* Mn3Ni2AgP3 [Amm2], +1.6% biaxial strain in the (001) plane: DFT-r2SCAN net magnetic moment μ 1.1 μB per atom
* germanium monosulfide (GeS) [R3m]: DFT-PBE (remark: doubtful) cell length c 10.05 angstrom